Relaxed structures from a DFT study of the etch step (*O)2Si(OH)2 + H2O(g) + H2O(g) → (*O)Si(OH)3 + *OH + H2O(g) (H2O breaking the Si-O back bond, with a second H2O as the proton's relay) on amorphous SiO2 with 4.1 OH per nm²

They can include metastable forms and reference structures, such as a clean host or a free molecule. Learned potentials proposed many of the starting structures, and made any amorphous part.

A slab (H14O61Si29), relaxed in r2SCAN+rVV10 with the first 34 atoms held:
104
Lattice="12.0481 0 0 -0.1842 12.0409 0 0 0 25" pbc="T T F"
H 6.495 8.504 6
H 1.397 2.37 6.221
H 5.891 4.253 6.189
H 11.44 11.547 6.235
O 0.269 11.591 6.618
O 0.771 2.226 6.933
O 8.161 3.645 7.092
H 10.633 4.226 7.212
Si 6.606 3.958 7.436
Si 6.571 8.685 7.449
Si 0.771 0.764 7.654
O 7.192 10.182 7.744
H 2.94 4.14 7.884
Si 9.444 3.98 8.027
O 5.941 2.668 8.148
O 7.549 7.546 8.092
O 5.076 8.57 8.086
O 2.237 0.405 8.21
O 6.488 5.182 8.481
O 9.145 0.083 8.704
O 11.695 0.874 8.784
O 9.067 5.368 8.81
O 3.884 10.753 8.875
O 9.703 2.679 8.951
Si 7.654 6.183 8.968
Si 7.948 10.878 9.001
Si 3.326 0.06 9.347
Si 10.2 1.178 9.301
Si 4.285 9.267 9.312
O 8.806 9.659 9.647
O 2.968 8.441 9.835
O 6.863 11.426 10.101
O 5.329 9.28 10.562
O 2.308 11.819 10.685
Si 3.013 4.304 9.334
O 3.006 5.897 9.482
O 4.471 1.165 9.66
Si 5.36 2.517 9.664
O 4.386 3.752 9.986
O 1.809 3.6 10.161
O 7.266 6.502 10.483
Si 2.833 7.03 10.591
O 6.534 2.626 10.795
O 10.347 1.111 10.901
Si 9.176 9.466 11.226
O 1.384 6.798 11.291
O 11.721 3.301 11.528
O 10.658 9.987 11.525
O 4.113 7.049 11.6
Si 1.29 3.327 11.674
O 8.983 7.949 11.739
Si 7.105 11.513 11.707
O 9.045 3.223 11.772
Si 10.459 2.379 11.907
Si 7.643 7.058 11.94
Si 4.977 8.398 11.929
O 8 0.879 12.014
Si 7.613 2.44 11.989
Si 1.995 0.288 12.136
O 8.141 10.349 12.105
O 1.93 1.923 12.215
O 0.313 11.796 12.346
O 6.401 7.915 12.547
H 8.564 5.141 12.638
O 1.655 4.591 12.653
O 5.871 11.426 12.748
Si 1.137 6.14 12.767
Si 11.419 10.586 12.82
O 7.908 5.795 12.92
O 4.04 9.289 12.888
O 2.745 11.622 13.258
O 10.72 1.856 13.397
O 11.67 6.177 13.378
O 0.241 9.35 13.381
O 7.153 2.806 13.493
O 1.942 7.189 13.721
O 10.355 11.248 13.874
Si 3.387 10.305 13.971
Si 1.17 8.474 14.391
Si 5.949 11.399 14.406
Si 10.321 0.717 14.476
H 8.014 10.536 14.499
H 7.512 5.599 14.601
O 8.769 0.998 14.817
Si 7.438 1.949 14.877
Si 11.226 6.565 14.922
O 2.312 9.502 14.887
O 7.141 10.393 14.885
O 4.566 10.79 14.95
O 6.25 0.852 14.986
O 9.695 7.08 14.975
O 0.147 7.791 15.444
O 7.575 5.624 15.576
O 11.285 0.793 15.766
O 11.422 5.226 15.813
H 7.459 8.861 15.908
H 7.477 3.907 16.007
O 7.499 2.936 16.124
Si 8.538 6.827 16.114
H 11.347 1.621 16.247
O 7.787 8.183 16.518
H 10.968 5.254 16.665
O 9.26 6.244 17.463
H 9.215 6.803 18.241

A slab (H16O62Si29), relaxed in r2SCAN+rVV10 with the first 34 atoms held:
107
Lattice="12.0481 0 0 -0.1842 12.0409 0 0 0 25" pbc="T T F"
H 6.495 8.504 6
H 1.397 2.37 6.221
H 5.891 4.253 6.189
H 11.44 11.547 6.235
O 0.269 11.591 6.618
O 0.771 2.226 6.933
O 8.161 3.645 7.092
H 10.633 4.226 7.212
Si 6.606 3.958 7.436
Si 6.571 8.685 7.449
Si 0.771 0.764 7.654
O 7.192 10.182 7.744
H 2.94 4.14 7.884
Si 9.444 3.98 8.027
O 5.941 2.668 8.148
O 7.549 7.546 8.092
O 5.076 8.57 8.086
O 2.237 0.405 8.21
O 6.488 5.182 8.481
O 9.145 0.083 8.704
O 11.695 0.874 8.784
O 9.067 5.368 8.81
O 3.884 10.753 8.875
O 9.703 2.679 8.951
Si 7.654 6.183 8.968
Si 7.948 10.878 9.001
Si 3.326 0.06 9.347
Si 10.2 1.178 9.301
Si 4.285 9.267 9.312
O 8.806 9.659 9.647
O 2.968 8.441 9.835
O 6.863 11.426 10.101
O 5.329 9.28 10.562
O 2.308 11.819 10.685
Si 3.038 4.308 9.322
O 3.063 5.904 9.434
O 4.468 1.164 9.657
Si 5.367 2.509 9.666
O 4.393 3.745 9.991
O 1.819 3.629 10.15
O 7.324 6.419 10.537
Si 2.866 7.014 10.56
O 6.527 2.601 10.803
O 10.347 1.1 10.901
O 1.418 6.729 11.242
Si 9.192 9.476 11.221
O 11.722 3.296 11.494
O 10.663 10.023 11.535
Si 1.286 3.317 11.642
O 4.134 7.032 11.582
O 9.026 3.196 11.734
O 9.007 7.96 11.713
Si 7.105 11.494 11.705
Si 10.441 2.392 11.884
Si 4.969 8.401 11.913
Si 7.609 2.435 12.002
Si 7.666 7.076 11.969
Si 1.998 0.281 12.139
O 7.968 0.86 12.057
O 8.159 10.351 12.104
O 1.928 1.921 12.205
O 0.325 11.792 12.39
O 6.412 7.985 12.494
O 1.665 4.55 12.674
Si 1.169 6.123 12.729
O 5.855 11.327 12.717
O 3.981 9.264 12.852
Si 11.385 10.615 12.858
O 7.965 6.037 13.162
O 11.712 6.135 13.333
O 2.762 11.634 13.267
O 10.712 1.903 13.383
O 0.164 9.351 13.437
O 7.129 2.78 13.505
O 1.947 7.21 13.663
O 10.319 11.307 13.892
Si 3.367 10.279 13.953
Si 1.149 8.461 14.376
Si 5.958 11.275 14.366
Si 10.331 0.794 14.501
H 1.261 3.424 14.529
H 8.021 10.407 14.503
Si 8.277 6.398 14.731
O 9.733 7.132 14.788
O 6.243 0.733 14.926
O 8.786 1.086 14.896
Si 7.367 1.898 14.875
Si 11.227 6.545 14.858
O 2.281 9.497 14.871
O 7.134 10.265 14.854
O 4.565 10.707 14.934
H 7.04 8.244 15.172
O 7.135 7.306 15.393
O 0.178 7.708 15.435
O 1.067 3.244 15.459
H 4.056 1.669 15.594
O 8.409 5.016 15.585
O 11.339 0.963 15.74
H 11.937 1.731 15.719
H 1.956 3.048 15.823
H 11.919 4.584 15.819
O 11.184 5.232 15.805
O 3.75 2.542 15.862
H 9.321 4.848 15.884
H 7.461 3.718 16.094
O 7.075 2.82 16.153
H 4.548 2.967 16.2
